ZrTa4C5 (R-3m) was studied in PBE, where its average volume per atom equals 11.5 A^3/atom. LiAlO2 (I-42d) was studied in HSE06, where its calculated direct band gap equals 7.15 eV. Within PBE, Tm2HfO4Br2 (Ccce) (remark: 4f levels left out) is found to have a calculated direct band gap of 4.45 eV. Ce3Th2O10 (R-3m) was studied in r2SCAN, where its average volume per atom equals 13.9 A^3/atom.